Within HISS, a V_In–H complex near the a-Al₂O₃/bixbyite In₂O₃(001) interface (distance to interface 1: 3.7 Å, bixbyite In₂O₃ side) (remark: one site in one model; shallow levels aren't counted) is found to have an energetically favoured defect charge with the Fermi level at the VB edge of bixbyite-type In₂O₃ of 2 e and a thermodynamically stable charge state q at EF = Ec of bixbyite In₂O₃ of -2 e.